Computed values

* Ta-Pt compound TaPt (space group P4/mmm, #123): HSE (remark: without LO-TO splitting) top zone-centre optical mode 162 1/cm
* Mo-Pt compound MoPt₂ (space group Immm, #71), -3% [010] uniaxial strain, lateral dimensions fixed: HSE (remark: without LO-TO splitting) top zone-centre optical mode 205 1/cm
* NbWMo2Se8 (space group Pmm2): rVV10 (remark: without LO-TO splitting) top zone-centre optical mode 310 1/cm
* In6TeS12 (space group R-3): PET-OMat-S (machine-learned potential) (remark: doubtful: it relaxed to a cell whose proportions differ from the given one's by over 8%; without LO-TO splitting) top zone-centre optical mode 299 1/cm
* Cu-In compound CuIn₅ (space group P4/mmm, #123), fixed AuIn₅ cell: HSE (remark: without LO-TO splitting) top zone-centre optical mode 108 1/cm
* KLiZrF₆ (potassium lithium zirconium fluoride) (space group P312, #149): GGA-PBEsol (remark: without LO-TO splitting) top zone-centre optical mode 569 1/cm
* CsAlC2O6 (space group R-3): GGA-PBEsol (remark: without LO-TO splitting) top zone-centre optical mode 1437 1/cm
* HgMg3S3Se (space group R3m): HSE (remark: without LO-TO splitting) top zone-centre optical mode 388 1/cm
* Ti-Fe-Ni compound Ti₈Fe₃Ni (space group P422, #89): GGA-PBEsol (remark: without LO-TO splitting) top zone-centre optical mode 336 1/cm
* In2IClBr4 (space group P1): rVV10 (remark: without LO-TO splitting) top zone-centre optical mode 224 1/cm
* Bi₂OS₂ (space group C2/m, #12): rVV10 (remark: without LO-TO splitting) top zone-centre optical mode 517 1/cm
* Cu₂CaSiSe₂Te₂ (space group C2, #5): r²SCAN (remark: without LO-TO splitting) top zone-centre optical mode 389 1/cm
* WRu3 (space group P63/mmc): GGA-PBEsol (remark: without LO-TO splitting) top zone-centre optical mode 249 1/cm
* Mg2C3 (space group C2/m): HISS (remark: without LO-TO splitting) top zone-centre optical mode 1772 1/cm
* In-Mg compound InMg (space group P4/mmm, #123): r²SCAN (remark: without LO-TO splitting) top zone-centre optical mode 202 1/cm
* Zr₂N (zirconium nitride) (space group I4₁/amd, #141), biaxially strained by +1.5% in the (001) plane: HSEsol (remark: without LO-TO splitting) top zone-centre optical mode 563 1/cm